We ran DFT (PBE) on InNO₄ (P3₂21) (-1% uniaxial strain along [11-20]) and found that its strain averaged over the two transverse directions is 0.245 %.

We ran r2SCAN meta-GGA on Sr₂HfPbO₆ (strontium hafnium lead oxide) (I4/m) (remark: doubtful) and found that its directional harmonic mean hole mass ⟨1/m_h*⟩⁻¹ is 2.574 m0.

We ran PBE+D3(BJ) on rock-salt lanthanum monosulphide (Fm3̄m) (+2% biaxial strain in the (001) plane) and found that its lowest zone-center optical phonon frequency (negative if imaginary) is 240.2 1/cm.

When BaCoFeAs₂ (barium cobalt iron arsenide) (I4̄m2) is calculated with MACE-MPA-0 (machine-learned potential), the E_form is -0.58 eV atom⁻¹.